Simulation summary

1. zinc blende ZnSe in F-43m, #216, germanium at the zinc position, q = +2: r²SCAN (remark: such values missed their lab check, which had only other elements) initial-state Se 3d binding-energy shift from the perfect crystal (mean over 4 atoms 2.4 Å from the defect's centre) 1.51 eV, initial-state Zn 2p binding-energy shift from the perfect crystal (mean over 11 atoms 4.1 Å from the defect's centre) 0.76 eV